First-principles data

Crystal  Symmetry  System  Theory  Remark  Solute-vacancy binding energy (positive if they attract) [eV]
TiN  Fm-3m  Sb migration by the vacancy mechanism, on N's site, paired with a vacancy of N  optB86b-vdW on r2SCAN geometries  not checked against measurements  0.24
AlRu  Pm-3m, cubic  vacancy-mediated chromium diffusion, on Ru's site, paired with a vacancy of Ru  PBEsol on r2SCAN geometries  not checked against measurements  0.05
RuTi  Pm-3m, cubic  vacancy-mediated zirconium diffusion, starting from Zr on Ru's site and a vacancy of Ru, whose lowest pair has Zr moved to Ti's site  PBEsol on r2SCAN geometries  not checked against measurements; a structure wasn't relaxed in its final electronic state; may not be converged with the cell's size; the host rearranges differently round the pair and the lone vacancy  0.47
CW2  P-31m, trigonal  vacancy-mediated calcium diffusion, on W's site, paired with a vacancy of W  optB86b-vdW on r2SCAN geometries  not checked against measurements  0.55